DFT results

1. smithite (AgAsS2) (C2/c): HSE06 hybrid DFT valence-band Nv*K* at the HSE06 level 1.2, smallest principal hole effective mass (HSE06) 1.08 m0, HSE06 hole effective mass along the heaviest direction 3.07 m0, minimum same-k energy spacing between the topmost valence band and the next near the valence band maximum in HSE06 0.00 eV, assured hole Fermi surface complexity factor (HSE06) 1.2, assured hole density-of-states effective mass (HSE06) 2.09 m0
2. rhombohedral TlSbF6 (thallium hexafluoroantimonate) (R-3), (3-2-12) slab: r2SCAN+rVV10 surface formation energy 0.26 J/m2
3. Fe4Al3Si (P4/mmm): r2SCAN+DMFT at 600 K with a fixed double counting, paramagnetic, with an assumed rate for phonons DMFT resistivity at 600 K 78 micro-ohm cm
4. La3Bi2Te (Immm): DFT (PBEsol) phonon contribution to the resistivity at T = 300 K along the best-conducting axis, including spin-orbit effects 28.06 micro-ohm cm, ratio of the largest to the smallest principal resistivity with spin-orbit coupling (SOC) 1.12, ρph(77 K) from Ziman's formula (SOC included) 5.90 micro-ohm cm, relative temperature coefficient of the electron-phonon resistivity, d(ln ρ)/dT, at 300 K with spin-orbit coupling (SOC) 0.346 % per K, Drude relaxation time at 300 K with spin-orbit coupling 17.0 fs, unscreened plasma energy ħω_p (PBEsol, spin-orbit interaction included) 3.13 eV
5. La5Se4Br (R-3m): Meep, on r2SCAN wire-grid polarisation extinction ratio for 365 nm light 2.2 dB, WGP transmission T (λ = 365 nm) 70 %
6. orthorhombic ZrSnSe4 (Imm2): AMSET without the carriers' screening of phonons (r2SCAN's bands fitted to HSE06's, with spin-orbit coupling) relative contribution of polar optical phonons to electron scattering in the pure crystal at 900 K 80 %, n-type power factor anisotropy at 900 K (AMSET, best-axis peak over worst-axis value at the same doping) 219.0, (S²σ)_max along the best-performing axis (n-type, T = 900 K, AMSET) 76.3 μW/(cm K²), electron conductivity σn at 900 K (10¹⁹ electrons/cm³, AMSET) 14 S/cm, AMSET-calculated mobility at 900 K for an electron concentration of 10¹⁹ cm⁻³ 9 cm²/Vs
7. TmTa2B6 (P6/mmm): r2SCAN, for the best-conducting or the mean polarisation (remark: above a zero of ε1 at 2.09 eV that is too damped to count) energy ħω_pl of the lowest plasma resonance (highest-conductivity or mean polarisation) 22.20 eV
8. triclinic TlSeS2 (P1): r2SCAN+rVV10 incompressibility 16 GPa
9. monoclinic Ag2ZnIn2S5 (Cm): a fit to the RPA's screening (on r2SCAN's bands) inverse screening length 1.23 Å⁻¹
10. monoclinic Pd3Sn4 (C2/m): DFT (PBEsol) shear modulus μ 37 GPa, elastic modulus 101 GPa
11. ScZrRu2 (Fm-3m): r2SCAN meta-GGA shear modulus μ 83 GPa, elastic modulus 215 GPa
12. hexagonal CaAl2P2 (P63/mmc): HSE06 hybrid DFT computed minimum direct band gap 2.47 eV, ρ_calc 2.43 g/cc, formation energy ΔEcp relative to the most competing phases 17 meV per atom
13. tetragonal BaPb2Bi2 (I4/mmm), start: r²SCAN: G0W0@r2SCAN inelastic lifetime τ of 2 eV electrons in the G0W0 approximation 8.1 fs, G0W0 electron inelastic scattering length at 2 eV 4.2 nm, inelastic lifetime τ of 2 eV holes in the G0W0 approximation 5.3 fs, G0W0 hole inelastic mean free path at 2 eV 2.8 nm, G0W0 electron inelastic scattering length at 5 eV 1.19 nm
14. (001) monoclinic Ga3AsTeSe2 surface (Cm): r2SCAN+rVV10 (remark: may be polar) surface formation energy 0.63 J/m2
15. orthorhombic KGaSb4 (Pnma): Boltzmann equation in r2SCAN+rVV10 fractional contribution of intermode tunnelling to κph at T = 300 K from the phonon Boltzmann equation in r2SCAN 5.00 %, ratio of κL in the most conductive direction to that in the least conductive at 300 K (Boltzmann transport, r²SCAN) 4.58, lattice thermal conductivity along the least conductive direction at 300 K (BTE, r2SCAN) 0.73 W/m·K, average frequency-normalised phonon linewidth at 300 K (Boltzmann transport, r2SCAN) 1.50 %, average κL at 300 K (BTE, r2SCAN) 1.63 W/m·K
16. monoclinic Li2SrBr4 (C2/m): r2SCAN+rVV10 formation enthalpy -1.98 eV per atom